Compound & System & Theory & Remark & Separation between the attacked As and the departing As [Å] & Distance of the molecule's fluorine atom from the attacked arsenic atom [Å] & F–H distance (F from the molecule, H the transferred atom) [Å] & Distance between the leaving-group arsenic and the transferring hydrogen [Å] \\
\hline
non-crystalline As$_{2}$Se$_{3}$ & reaction As-As + HF → As-F + H-As of one molecule with one As-As bond, at one 2.55 Å bond picked for a low transition state, with the attacked As bonded to 2 Se and 1 As, and the leaving As to 2 Se and 1 As at angles of 101° and 103° to the bond, in the product & r²SCAN+rVV10 & a learned potential made the glass & 4.20 & 1.79 & 2.53 & 1.53 \\